Calculated properties

- alpha-quartz SiO₂, Oᵢ-Zr_Si complex, spin-polarized, total moment 1 μB at charge state +1 and 0 μB at charge state 0: HSE (remark: it has rearranged away from the named sites; one vibration describes it poorly; such barriers missed their lab check, and real ones can be far lower) Marcus barrier for electron capture in charge state +1 1.53 eV, Eb,p (classical, CC diagram, q = 0 before capture) 0.02 eV, Marcus hole-capture barrier, q = 0 0.06 eV
- reaction Mo(C₆H₆)₂* → Mo(cyclo[CCHCHCHCHCH])(C₆H₆)* + H* on Mo(321) precovered with 6.6 CO per nm², slab cell with a surface area of 1.67 nm²: rev-vdW-DF2 (remark: this method missed its lab check on clean surfaces' barriers; a bond is so stretched that an adsorbate may be little more than its pieces) activation energy from the adsorbed reactant 0.75 eV
- addition of neutral H₄SiO₄ to [MoO(OH)₃(H₂O)] yielding [MoO(H₃SiO₄)(OH)₂(H₂O)₂] in aqueous medium, ligand, in any protonation state: silicate: PBE0-D3(BJ)/SMD//B3LYP-D4 with 12 explicit outer waters (remark: not checked against measurements, and ωB97M-V/SMD's mean absolute error on binding constants is 2.5 log units) log10(Keq) at T = 25 °C -1.9
- uncoated AlN(101̄0) substrate, ordered monolayer of the phosphonic acid C10H6F17O3P (R-PO(OH)2 → RPO3H* + H*, R = 1H,1H,2H,2H-perfluorodecyl, H* on a surface anion), grafting density 2.16 molecules/nm², 1 per simulation cell: rev-vdW-DF2 (remark: this kind of calculation missed its lab check; such tilts were far too large; protons moved, so the layer isn't quite the equation's product) chain tilt angle from the surface normal 60 degrees
- alpha-Al₂O₃ (R3̄c), Hᵢ-Hf_Al complex, overall spin moment 1 μB when the defect charge is -1, 0 μB when it is -2, metastable arrangement when it is -1: HISS (remark: this method missed its lab check) (−/2−) level relative to the valence band maximum 7.65 eV, (−/2−) level's depth below the conduction band minimum 1.80 eV
- rutile SnO₂ (P4₂/mnm), Zn_Sn-Zn_Sn complex, charge -3, spin 1/2, about Cs symmetry, nucleus: Zn with 6 O at 2.05 to 2.21 Å, part of the defect, 2.21 Å from the atom with the most spin: HSE (remark: the isotropic part lacks core polarization) isotropic hyperfine coupling constant of ⁶⁷Zn -7.74 MHz, axial component (A∥ − A_iso)/2 of the ⁶⁷Zn hyperfine tensor -0.32 MHz
- rhombohedral BaTiO₃ (R3m), Be_Ti, Δμi = 0 for all elements, relative to the elemental phases: r2SCAN with HSE06 band edges (remark: not checked against measurements) formation energy (EF = Eg/2) 5.33 eV, defect charge state q (EF at midgap) -2 e
- N(CH₃)₂(ads) on RuAl(110), mixed Al–Ru termination, slab cell with a surface area of 1.01 nm²: rev-vdW-DF2 (remark: not checked against measurements; at best metastable in rev-vdW-DF2; a forced packing, past saturation) adlayer energy of formation normalized per adsorbate, 7.9 adsorbates per nm², reference gases CH₄, NH₃ and H₂ 3.52 eV
- gaseous Ni(dmae)2⁺, cation of: bis(2-dimethylaminoethoxo)nickel: ωB97M-V//ωB97X-D3(BJ) multiplicity of the most stable spin state 2
- diffusion of the Ti vacancy along the Σ17 (410)[001] symmetric tilt grain boundary in rock-salt TiN: RPBE (remark: not checked against measurements) migration energy along [001] 2.84 eV, migration energy along [14̄0] 3.55 eV, migration barrier along the easiest direction, referenced to bulk -0.69 eV, migration barrier in the easiest direction minus the bulk's, plus the segregation energy -1.23 eV
- zinc-blende GaP (F-43m), Cr on Ga's site, charge 0, spin 3/2, about C3v symmetry, nucleus: P with 3 Ga at 2.35 to 2.38 Å and 1 Cr at 2.36 Å, 2.36 Å from the atom with the most spin, mean of 3 alike: DD-PBE0 on HSE06 geometries (remark: the isotropic part lacks core polarization) isotropic hfcc a(³¹P) -50.6 MHz, dipolar ³¹P hyperfine coupling T (A∥ = A_iso + 2T) -11.3 MHz
- N₂H₄ adsorbed on the (101̄5) face of ruthenium already covered with 1.8 cyclopentadienyl ligands per square nanometer, slab cell with a surface area of 1.69 nm²: RPBE//rev-vdW-DF2 (remark: the same calculation in rev-vdW-DF2 missed its lab check on clean surfaces) adsorption energy E_ads (negative = bound) -0.63 eV